Within ωB97M-V//ωB97X-D3(BJ), gaseous Se(NMe2)(OH) (name: (dimethylamido)(hydroxo)selenium) is found to have a Se 4p character of the excess-electron orbital in the relaxed anion of 53 %, a N 2p character of the excess-electron orbital in the relaxed anion of 20 %, an O 2p character of the excess-electron orbital in the relaxed anion of 17 %, a H 1s character of the excess-electron orbital in the relaxed anion of 4 % and a r.m.s. radius of the attached electron's orbital in the geometry-optimised anion of 1.9 Å.

Within HSE06, a Si vacancy near the interface of pseudomorphic Si0.75Ge0.25 on Si(001) (2.0 Å from interface 1 into the Si, bonded to 4 Si atoms) (remark: one site in one model; this method missed its lab check) is found to have an isotropic HFCC (29Si) of the atom with the largest spin population, charge state +1 of -255.1 MHz.

TiN(100) from a bare start, with 1.4 N per nm² substituted, each by 2 O (0.71 nm² slab cell) was studied in r2SCAN+rVV10 (remark: a rebuilt layer, which a real surface needn't reach), where its mean Bader charge of added O bonded to 5 Ti equals -1.41 e and its mean O-Ti bond length for added oxygen bonded to 5 Ti equals 2.195 Å.

Within r2SCAN on r2SCAN+rVV10 geometries, the reaction Al-O + NH3 → Al-NH2 + H-O of one molecule with one Al-O bond in Al2O3 in the amorphous state (single 1.88 Å bond picked for low TS energy, attacked Al 5-fold coordinated by O, leaving O 3-fold coordinated by Al with its other bonds at 94° and 131° to this one) (remark: the same calculation in r2SCAN+rVV10 missed its lab check on reaction energies; a learned potential made the glass; other bonds change too; the search is unsure in glasses with a metal; the attacked bond doesn't fully break) is found to have a reaction energy relative to the gas-phase molecule and the pristine glass (negative = exothermic) of 0.43 eV.

Within PBEsol, W in Im-3m (in tension along [221], other stresses relaxed) is found to have a true stress in tension at 30% strain of 40.5 GPa.

Within HSE06-D3(BJ)//r2SCAN+rVV10, the reaction O-H* + Hf(NMe2)4 → O-Hf(NMe2)3* + HNMe2 (Hf(NMe2)4 = tetrakis(dimethylamido)hafnium) at a full inhibitor layer of bis(dimethylamino)dimethylsilane (bound by SiMe2(NMe2)2 + H* → SiC4H12N* + C2H7N; 2.0 per nm²) on amorphous TiO2 with 4.1 OH per nm² (1.46 nm² cell) (remark: not checked against measurements; from a constrained structure, not a true saddle; one patch of a glass that a learned potential made; the true top may be higher) is found to have an ETS relative to the separated reactants of -0.27 eV, an activation barrier from the adsorbed state of 0.74 eV and a change in transition-state energy on inhibition, inhibited minus uninhibited, most favourable site on each surface of 2.06 eV.

The W_Cu-C_i pair in cubic copper in Fm-3m (separated by 4.09 Å, 1 host atom adjacent to both, 6 Cu around C, 108-site supercell) was studied in PBEsol on rescaled r2SCAN geometries (remark: not checked against measurements), where its Eb (positive if bound) equals 0.028 eV.

Within HSE06-D3(BJ)//r2SCAN+rVV10 with a ωB97M-V cluster correction, the reaction GeH3C4H9(g) → GeH2C4H9* + H* (dissociative adsorption) at two bonded surface atoms (bare Si and bare Si) on Si(110) with H termination away from the reaction site (in-plane supercell area 1.25 nm²) (remark: not checked against measurements; other bonds change too; the product isn't quite the equation's) is found to have an overall reaction energy, from the separated reactants to the product of -1.30 eV.

a shorted capacitor of polar (Pca21) Hf0.5Zr0.5O2 (001) between Nb-ended NbN(111) electrodes (8 cation planes thick, ordered alloy, rock-salt NbN strained to fit the film, abrupt single-domain model, polarization counted from cubic fluorite, at the interface that the polarization points toward) was studied in r2SCAN+rVV10 (remark: not checked against measurements; an electrode reconstructed; the film reconstructed here), where its areal density of O(film)–Nb(electrode) contacts equals 18.9 per nm², its shortest O(film)–Nb(electrode) distance equals 2.13 Å, its average contact length d_avg from oxygen in the film to niobium in the electrode equals 2.22 Å, its areal density of Zr(film)–N(electrode) contacts equals 1.3 per nm², its shortest Zr(film)–N(electrode) distance equals 2.15 Å and its average contact length d_avg from zirconium in the film to nitrogen in the electrode equals 2.15 Å.

Within ωB97M(2)//PBE0-D3(BJ), the gas-phase reaction AgCl → Ag + Cl is found to have a bond dissociation enthalpy at 298 K of 310.5 kJ mol⁻¹.

A Zn atom (bonded to 5 O; 3.50 Å from the defect) at an O vacancy holding one H (charge +1; as H on metal; the missing O was bonded to 2 In and 1 Ga; nearest metals In at 2.0 Å, In at 2.4 Å, Ga at 2.4 Å, Ga at 3.2 Å and Zn at 3.5 Å) in non-crystalline In–Ga–Zn oxide with [In]:[Ga]:[Zn] = 3:1:2 was studied in HSE06 on r2SCAN geometries (remark: such values missed their lab check; a learned potential made the glass), where its ⁶⁷Zn quadrupolar coupling constant C_Q equals 21.4 MHz.

Within RPBE, cubic indium(III) phosphide in F-43m (under hydrostatic tension) (remark: not checked against measurements) is found to have an ideal hydrostatic tensile strength (first maximum of the true stress) of 7.95 GPa and a nominal mean linear strain at the stress peak of 14 %.